Formula	Symmetry	Functional	Result
Ti₂CuSi₄	Cmcm, No. 63	r2SCAN meta-GGA	elastic constant (C11) 273 GPa; elastic constant (C12) 73.6 GPa; elastic constant (C13) 107 GPa; elastic constant (C22) 212 GPa; elastic constant (C23) 71.8 GPa; elastic constant (C33) 285 GPa
Cs4VTe4	P42/nmc	r2SCAN+rVV10	electrons per atom (filled shells, Cs 5p) 6.0; band centre from the valence band top (filled shells, Cs 5p) -8.99 eV; electrons per atom (filled shells, V 3d) 3.7; band centre from the valence band top (filled shells, V 3d) -1.93 eV; electrons per atom (filled shells, Te 5s) 1.8; band centre from the valence band top (filled shells, Te 5s) -10.38 eV